At the HSE06 on r2SCAN geometries level, an O atom (neighbours Ga at 1.84 Å (which has 4 O), Zn at 1.88 Å (4 O), Zn at 1.94 Å (3 O); 2.67 Å from the defect) at an O vacancy holding one H (charge -1; as H on metal; the missing O was bonded to 2 In and 1 Ga; nearest metals Zn at 1.6 Å, Ga at 1.7 Å, In at 2.3 Å, In at 2.5 Å and In at 3.7 Å) in amorphous In-Ga-Zn-O (In:Ga:Zn = 1:2:1) (remark: such values missed their lab check; a learned potential made the glass; metals trap two of the electrons, and in HSE06 such forms are almost never as stable as charge +1) shows a quadrupole coupling C_Q of ¹⁷O of -5.10 MHz and a field-gradient asymmetry η of 0.87.

At the r²SCAN level, an O atom (bonded to 4 In; 3.28 Å from the defect) at an O vacancy holding one H (charge +1; as H on metal; the missing O was bonded to 3 In; nearest metals In at 2.1 Å, In at 2.2 Å, In at 2.3 Å, In at 3.1 Å and In at 3.2 Å) in amorphous form of In₂O₃ (remark: such values missed their lab check; a learned potential made the glass) shows a quadrupole coupling C_Q of ¹⁷O of -2.69 MHz and a field-gradient asymmetry η of 0.73.